MoSi2 (space group I4/mmm), cleavage through a sheet of Ni on Mo sites in the (001) plane, C11b structure, 2.44 Ni per nm² or 1 per 4 primitive cells of the plane, neutral cell, cut between atomic planes 1.33 Å apart, with Si outermost on both sides | r2SCAN meta-GGA (remark: not checked against measurements) | change in relaxed cleavage energy per nickel atom (energy of segregation from the crystal to the cleaved surface, negative means embrittlement) -2.17 eV | relative shift of the relaxed separation work from the pure-crystal value -17.2 % | Griffith work of fracture after relaxation (both fracture surfaces together) 4.08 J/m²